## F2 adsorbed on bare GaN(10-10), coverage 1.01 per nm², reacted: split into 2 × F (on Ga), 1 F-F bond opened
r²SCAN+rVV10 results
minimum F-Ga distance between adsorbate F and surface Ga: 1.75 Å